DFT results

[r2SCAN+SOC] La2Pd4ZnAl3 in C222, Tl substituting for Al (4-fold site), 1 in 9: density of states within about 0.4 eV of the Fermi level = 0.627 states/eV per atom
[hybrid DFT (HSE06)] rhombohedral YLaP₂ in R-3m, rhombohedral, neutral La vacancy, 28-atom cell: density of states within about 0.4 eV of the Fermi level = 0.337 states/eV per atom
[DFT (r2SCAN)] orthorhombic Nb₃Sc₂Ge₃ in Amm2, orthorhombic, Sb at the Ge position (site 2 of 4), 1 in 12: density of states within about 0.4 eV of the Fermi level = 0.504 states/eV per atom
[mBEEF] r-Al₂Ti: density of states within about 0.4 eV of the Fermi level = 0.423 states/eV per atom
[hybrid DFT (HSE06)] hexagonal Pt₂B in P6₃/mmc, hexagonal, Pb at the Pt position, 1 in 16: density of states within about 0.4 eV of the Fermi level = 0.301 states/eV per atom
[DFT (r2SCAN)] tetragonal Al₁₂Pt₂SrBa in I4/mmm, tetragonal: density of states within about 0.4 eV of the Fermi level = 0.258 states/eV per atom, energy of mixing from BaPtAl6 and SrPtAl6 in the P4/mmm structure = 0.960 meV/atom
[DFT-LDA] D022 Ni₃V: density of states within about 0.4 eV of the Fermi level = 0.805 states/eV per atom
[hybrid DFT (HSE06)] trigonal Pt₃CaB in P-31m, trigonal, neutral interstitial Ar atom, 30-atom cell: density of states within about 0.4 eV of the Fermi level = 0.224 states/eV per atom
[rVV10] tetragonal Ag₈As in I4/mmm, tetragonal, Au at the Ag position (next to 10 Ag and 2 As), 1 in 24: density of states within about 0.4 eV of the Fermi level = 0.307 states/eV per atom
[DFT (PBEsol)] monoclinic Al₄Ga₈AsPSb₁₀ in Cm, monoclinic: density of states within about 0.4 eV of the Fermi level = 0.061 states/eV per atom, energy of mixing from Ga4Al2AsSb5 and Ga4Al2PSb5 in the P3m1 structure = -0.415 meV/atom
[MS-PBEl] orthorhombic CrTaHf in Imma, orthorhombic: density of states within about 0.4 eV of the Fermi level = 0.956 states/eV per atom
[revTPSS] orthorhombic PbInZn₄Si₂As₈ in Amm2, orthorhombic: density of states within about 0.4 eV of the Fermi level = 0.306 states/eV per atom
[DFT (r2SCAN)] Mg3PdAu5Zn3 in Imm2: density of states within about 0.4 eV of the Fermi level = 0.253 states/eV per atom, highest zone-centre vibration of the computed cell = 267.7 cm⁻¹
[PBEsol+SOC] trigonal CuAg₅ in P-3m1, trigonal, Mn at the Cu position, 1 in 4: density of states within about 0.4 eV of the Fermi level = 0.331 states/eV per atom, net spin moment of the cell = 4.409 μB, largest spin moment on one atom = 4.031 μB, largest orbital moment on one atom, in size = 0.005 μB
[DFT (PBEsol)] rhombohedral CuLaO₃ in R-3c, rhombohedral, P at the Cu position, 1 in 8: density of states within about 0.4 eV of the Fermi level = 0.286 states/eV per atom
[DFT (r2SCAN)] Mn5Si3-type Y₅Si₃, Na at the Si position, 1 in 12: density of states within about 0.4 eV of the Fermi level = 0.662 states/eV per atom
[hybrid DFT (HSE06)] tetragonal Ga₆Zn₂Ba in P4/mmm, tetragonal, neutral Zn vacancy, 36-atom cell: density of states within about 0.4 eV of the Fermi level = 0.298 states/eV per atom
[DFT (r2SCAN)] orthorhombic ZnAg₁₄Au in Amm2, orthorhombic, neutral interstitial H atom, 32-atom cell: density of states within about 0.4 eV of the Fermi level = 0.242 states/eV per atom
[DFT (PBEsol)] monoclinic AlCu₂AuMg₄ in C2/m, monoclinic: density of states within about 0.4 eV of the Fermi level = 0.298 states/eV per atom
[DFT (PBEsol)] rhombohedral Ga₃WHf₂ in R-3m, rhombohedral: density of states within about 0.4 eV of the Fermi level = 0.527 states/eV per atom, shear modulus (Hill average) = 90.59 GPa, Young's modulus (Hill average) = 228.4 GPa, elastic constant C11 = 258.5 GPa, elastic constant C12 = 95.95 GPa, elastic constant C13 = 108.5 GPa
[hybrid DFT (HSE06)] orthorhombic NiCo₃SiGe in Pmn2₁, orthorhombic, neutral Ni-on-Co antisite defect (next to 5 Co, 3 Ge, 3 Ni and 2 Si), 24-atom cell: density of states within about 0.4 eV of the Fermi level = 0.228 states/eV per atom, spin polarisation near the Fermi level = -0.53 %, net spin moment of the cell = 14.85 μB, largest spin moment on one atom = 1.705 μB
[optB88-vdW+U] orthorhombic CuBa₂O₃ in Immm, orthorhombic, Sc at the Cu position, 1 in 5 (remark: doubtful: a missing or small moment may come from starting with too little spin, or none): density of states within about 0.4 eV of the Fermi level = 0.166 states/eV per atom
[r2SCAN+D3(BJ)] 1T-VSe2 in P-3m1, Ge substituting for Se, 1 in 18: density of states within about 0.4 eV of the Fermi level = 0.580 states/eV per atom, spin polarisation near the Fermi level = 61.54 %, net spin moment of the cell = 11.39 μB, largest spin moment on one atom = 1.539 μB
[hybrid DFT (HSE06)] CaLa3Fe4O12 in Pm, neutral O vacancy (site 5 of 8), 40-atom cell: density of states within about 0.4 eV of the Fermi level = 0.000 states/eV per atom, net spin moment of the cell = 38 μB, largest spin moment on one atom = 4.169 μB
[vdW-DF3-opt1] Hf6Zn5CoN2 in R-3m, far pair: density of states within about 0.4 eV of the Fermi level = 0.553 states/eV per atom
[hybrid DFT (HSE06)] TiTa in P4/mmm: density of states within about 0.4 eV of the Fermi level = 1.325 states/eV per atom
[r2SCAN+SOC] rhombohedral Al₂Au₄ScCa in R-3m, rhombohedral, neutral Au vacancy (10-fold site), 32-atom cell: density of states within about 0.4 eV of the Fermi level = 0.387 states/eV per atom
[BEEF-vdW] monoclinic Cu₁₂Sr in C2/m, monoclinic, neutral interstitial Cu, 26-atom cell: density of states within about 0.4 eV of the Fermi level = 0.314 states/eV per atom
[hybrid DFT (HSE06)] Sr3CaZn2 in P4/mmm, neutral N interstitial, 24-atom cell: density of states within about 0.4 eV of the Fermi level = 0.630 states/eV per atom
[hybrid DFT (HSE06)] WPd2Ag in P4/mmm, neutral Ag-on-Pd antisite, 32-atom cell: density of states within about 0.4 eV of the Fermi level = 0.417 states/eV per atom
[hybrid DFT (HSE06)] orthorhombic AlNi₄Ge in Pmc2₁, orthorhombic, In at the Al position, 1 in 4: density of states within about 0.4 eV of the Fermi level = 0.292 states/eV per atom
[AM05] Sc3Ga in Pm-3m, neutral C interstitial, 32-atom cell: density of states within about 0.4 eV of the Fermi level = 1.199 states/eV per atom